Crystal & Symmetry & System & Method & Remark & Specific surface energy [J m-2] \\
\hline
GeSi$_2$O$_6$ & C2/c, monoclinic & (101) slab & r2SCAN & - & 1.07 \\
Tl4TiO4 & I-4 & (101) surface & r2SCAN+rVV10 & - & 0.35 \\
beta-CuAlO$_2$ & - & (100) slab & r2SCAN & - & 1.24 \\
Zr2Ta2C3 & C2/m & (201) surface & r2SCAN & - & 2.48 \\
Pt$_2$PbSb & Pmmn, orthorhombic & (101) slab & PBEsol & - & 0.77 \\
KZnP & P6$_3$/mmc, hexagonal & (11$\bar{2}$3) slab & r2SCAN & - & 0.55 \\
KHfO(AsO$_4$) & Pna2$_1$, orthorhombic & (201) slab & r2SCAN & perhaps lowered by a distortion & 0.98 \\
thoreaulite (SnTa$_2$O$_6$) & - & (100) slab & r2SCAN+rVV10 & - & 0.68 \\
Na$_3$CaTi$_4$Si$_8$O$_{24}$ & P2, monoclinic & (011) slab & r2SCAN & - & 1.22 \\
scheelite-type AgReO$_4$ & - & (114) slab & r2SCAN+rVV10 & - & 0.47 \\
Re$_5$PtB & Cmcm, orthorhombic & (041) slab & r2SCAN & - & 2.95 \\
Ca$_2$GaAlO$_5$ & Pnma, orthorhombic & (130) slab & r2SCAN & - & 1.43 \\
Na$_2$O$_2$ & P$\bar{6}$2m, hexagonal & (10$\bar{1}$1) slab & PBEsol & - & 0.63 \\
LaMoN$_3$ & C2/c, monoclinic & (110) slab & r2SCAN & - & 0.84 \\
Zn4GeTe5 & P3m1 & (11-23) surface & r2SCAN+rVV10 & perhaps lowered by a distortion & 0.52 \\
Rb2MgZn2Si2H10 & C2/c & (10-1) surface & r2SCAN & - & 0.24 \\
Y$_3$ThCu$_8$ & Pmm2, orthorhombic & (011) slab & r2SCAN & - & 1.21 \\
CsAlSe$_2$ & C2/c, monoclinic & (001) slab & r2SCAN & - & 0.19 \\
RePt & P$\bar{6}$m2, hexagonal & (0001) slab & r2SCAN & - & 2.54 \\
YZrWOs$_3$ & P6$_3$mc, hexagonal & (11$\bar{2}$3) slab & r2SCAN & - & 2.56 \\
Ni$_2$CuSi & I4/mmm, tetragonal & (114) slab, no spin & r2SCAN & - & 1.93 \\
BaIr$_2$P$_2$ & P3$_2$21, trigonal & (10$\bar{1}$2) slab & r2SCAN & - & 1.14 \\
La7Hf & Fm-3m & (211) surface & LDA & - & 1.00 \\
Ti$_2$Al$_5$Ge & Cmmm, orthorhombic & (101) slab & r2SCAN & - & 1.46 \\